Calculated properties

When interstitial Mo in Ge is calculated with r2SCAN, the nearest-neighbour Mo–Ge distance, charge state +1 is 2.46 Å.